1. 2H-SZn, uniaxially strained by -0.5% along [0001]: MS2 strain-induced change in total energy 0.245 meV/atom, tension-positive uniaxial stress -0.627 GPa
2. C$_{2}$Ge$_{2}$TaZr$_{3}$ (Cmm2, orthorhombic): SevenNet-0 (machine-learned potential) lowest zone-centre optic mode frequency (negative when imaginary) -45.07 1/cm
3. Ag$_{2}$O (Fm$\bar{3}$m, cubic), keeping the Na$_{2}$O lattice: HSE06 calculated energy band gap 0.00 eV; vs measured: unstrained Ag2O (Pn-3m): band gap = 1.2 eV
4. GePtSTe (R3m, rhombohedral): revTPSS formation energy per atom -0.03 eV per atom
5. MgZn3O4 (Cm), Cm order with 46% unlike pairs: rigid-ion Morse (force field) relative energy vs. Pm ordering -0.021 meV/atom
6. Al2PAs (P3m1): PET-MAD-S 1.6 (machine-learned potential) cell volume per atom 21.7 Å³/atom
7. AlCo$_{6}$Ta (P4/mmm, tetragonal): LDA total magnetic moment per atom 0.17 μB/atom
8. GaAl2SbAs2 (I-4m2), at 2 GPa: PBE (remark: without LO-TO splitting) highest Γ-point phonon frequency 367 1/cm
9. Sc2Si2O7 (C2/m), on the lattice of Er2Si2O7: PBEsol compression modulus 100 GPa
10. Cd2SSe (Cm): r2SCAN formation energy per atom -0.77 eV per atom
11. Ni7Ge2Si2 (P3m1), at 4 GPa: PBEsol lattice parameter a 3.863 angstrom, c lattice constant 9.706 angstrom, crystal density 8.107 g/cm³, average distance from each atom to its closest neighbor 2.292 angstrom, minimum distance from Ge to its nearest neighbors 2.230 angstrom, maximum first-shell Ge–neighbour separation r$_{max}$ 2.655 angstrom
12. Mg2TiSiO6 (Cm), on the lattice of Mg2SiGeO6: AM05 electron band mass 1.69 m_0